DFT results

formula & symmetry & case & theory & remark & result \\
\hline
W$_{3}$MoSe$_{3}$Te$_{5}$ & Cm & substitutional tantalum on the tungsten site (site 2 of 3), 1 in 6 & optB88-vdW & doubtful & total magnetic moment per cell 0.001 μB; largest on-site spin moment 0.000 μB \\
ScNi4As2 & P42/mnm & (001) surface, 3.7 Å film & PBEsol+DMFT & - & largest paramagnetic-state d-shell local moment at long times 0.167 μB; instantaneous d-shell moment (maximum over sites) 1.005 μB; quasiparticle mass enhancement 1.657 \\
manganese zinc fluoride (MnZnF$_{4}$) & P2$_{1}$/c & (010)-oriented surface, 9.6 Å film & LDA+U & not the ground state & ionisation energy 7.42 eV \\
AlN & F-43m & Na substituting for Al, 1 in 27 & DFT-r2SCAN & - & total magnetic moment per cell 2 μB; largest on-site spin moment 0.332 μB \\
MgTa4Rh5 & P4/mmm & (101) surface, 11.4 Å film & DFT-r2SCAN & - & surface energy γ 2.48 J/m2 \\
zirconium titanium platinum silicide (ZrTi$_{3}$Pt$_{4}$Si$_{4}$) & Pm & substitutional tantalum on the titanium site (site 1 of 3), 1 in 6 & SevenNet-l3i5 (machine-learned potential) & - & energy of substitution 0.82 eV \\
Mg5Rh4Ga2 & P-1 & - & r2SCAN+D3(BJ) & - & DOS near E$_{F}$ (about ±0.4 eV) 0.247 states/eV per atom \\
Mg-Au-Ag compound Mg$_{2}$Au$_{2}$Ag$_{3}$ & C2/m & (100)-oriented surface, 13.2 Å film & DFT (LDA) & - & DOS near E$_{F}$ (about ±0.2 eV) 0.277 states/eV per atom \\
Cd$_{3}$O$_{2}$S & Cc & (010)-oriented surface, 5.7 Å film & DFT-HSE06 & - & mean nearest-neighbour distance 2.184 Å; film thickness (nucleus to nucleus) 4.976 Å; minimum nearest-neighbour distance 2.096 Å \\
palladium zinc silicide (Pd$_{2}$ZnSi$_{2}$) & C2/m & - & DFT-HSE06 & - & calculated band-gap energy 0.00 eV \\
W-Cu-Al compound WCuAl & P3$_{1}$12 & (11$\bar{2}$0)-oriented surface, 8.8 Å film & DFT-r2SCAN & - & mean nearest-neighbour distance 2.568 Å; film thickness (nucleus to nucleus) 7.778 Å; minimum nearest-neighbour distance 2.517 Å \\
chromium palladium arsenide (CrPdAs) & Pnma & (001)-oriented surface, 7.5 Å film & DFT-r2SCAN & doubtful: it includes the strain energy of another functional's geometry & surface energy γ 1.21 J/m2 \\